{"formula": "OH-terminated amorphous SiO2 (4.1 OH nm⁻²)", "case": "N atom (in a molecule with no bond to the surface; bonded to 2 C and Zr; accepting an H bond from O; one of 4 alike) of intact adsorbed Zr(NEtMe)4, surface coverage 0.69 nm⁻²", "xc": "r2SCAN ΔSCF on r2SCAN+rVV10 geometries", "remark": "not checked against measurements; one small patch, and a learned potential made the glass; the surface is metastable, as it has a lower form; at best metastable, as a reacted form is lower", "N 1s core-level shift (CLS) referenced to N bonded to 2 C and Zr in a free Zr(NMeEt)4 molecule [eV]": 0.75, "initial-state part of the N 1s shift (relative to N bonded to 2 C and Zr in gaseous Zr(NEtMe)4) [eV]": 1.26, "final-state (screening) part of the N 1s shift (relative to N bonded to 2 C and Zr in gaseous Zr(NEtMe)4) [eV]": -0.51}